## ZnTcF6 (P-31c)
HSE results
calculated direct gap Eg^dir: 4.43 eV

## Fe2Pd2Pt5 (C2/m)
r²SCAN results
net magnetic moment μ: 1.0 μB/atom